## 2H-MoTe2
r2SCAN+rVV10 and r2SCAN results
mean longitudinal polar phonon: 31 meV

## double perovskite Sr2CoNbO6 (space group Fm-3m)
r2SCAN+U results
mean longitudinal polar phonon: 73 meV

## orthorhombic SrSnOSe (space group Pnma)
r2SCAN+rVV10 and r2SCAN results
mean longitudinal polar phonon: 25 meV

## BAsO3 (space group P21/c)
r2SCAN+rVV10 and r2SCAN results
mean longitudinal polar phonon: 78 meV

## InAsS4 (space group I-4)
r2SCAN+rVV10 and r2SCAN results
mean longitudinal polar phonon: 26 meV

## wurtzite GaN (space group P63mc)
r2SCAN results
mean longitudinal polar phonon: 91 meV

## La2CrO6 (space group C2/c)
r2SCAN results
mean longitudinal polar phonon: 51 meV

## CaHI (space group P4/nmm)
r2SCAN+rVV10 and r2SCAN results
mean longitudinal polar phonon: 42 meV

## tetragonal Zr2Pd2AlSb (space group I-42d)
r2SCAN results
mean longitudinal polar phonon: 27 meV

## Sr3BN3 (space group P4/mmm)
r2SCAN results
mean longitudinal polar phonon: 48 meV

## Ba2Mg2Sb3 (space group C2/m)
r2SCAN+rVV10 and r2SCAN results
mean longitudinal polar phonon: 19 meV

## monoclinic Tl3BSe3 (space group P21/m)
r2SCAN+rVV10 and r2SCAN results
mean longitudinal polar phonon: 13 meV